DFT results

r2SCAN+rVV10 gives the MoSe₂/In₂S₃ heterobilayer with polar α-In₂Se₃-type In₂S₃ ((2×2)/(√3×√3)R30° supercell, polar layer strained to match, polarization pointing toward MoSe₂ on its tetrahedral side) (remark: not checked against measurements) a voltage of the top-side vacuum with respect to the bottom-side vacuum of 1.649 V.
PBEsol predicts that Ga₂Se₂Te quintuple layer of α-In₂Se₃ type (Te-Ga-Se-Ga-Se from the top) (reversed form (fourfold metal above) on the polar form's lattice, polar form being the one with its fourfold metal below) (remark: not checked against measurements) has a voltage of the top-side vacuum with respect to the bottom-side vacuum of 1.358 V.